PBE-D3 gives HF/HCOOH at 175 °C and 3000 Pa (remark: the pressure is the additive's, beside 1,000 Pa of HF) an additive's share of the nitride etching rate of 0.98, an E(TS) on oxide with the co-reactant of 0.03 eV, a log10 of the nitride etching rate in nm min⁻¹ of 1.26 and a log10 of the nitride selectivity of 5.91.